DFT results

the ethanethiol/Ir(111) adsorption system with a bare substrate surface (coverage 0.98 per nm², intact) was studied in vdW-DF2, where its shortest adsorbate–surface S–Ir distance equals 2.43 Å.